## Cs2FCl (R-3m, no. 166), -1.2% biaxial strain parallel to (0001)
DFT-PBEsol results
volume: 32 Å³ per atom

## Ca4GeN4 (P21/c), +1.5% biaxial strain in the (010) plane
DFT-PBEsol results
volume: 15 Å³ per atom

## InScO3 (P3m1, no. 156), -2.4% biaxial strain parallel to (11-20)
DFT (r2SCAN) results
energy relative to the unstrained cell: 9.496 meV/atom
mean in-plane stress, positive in tension: -5.123 GPa

## AlCu (P4/mmm, no. 123)
DFT (r2SCAN) results
lowest optical phonon at the zone centre (negative if imaginary): 247.7 cm⁻¹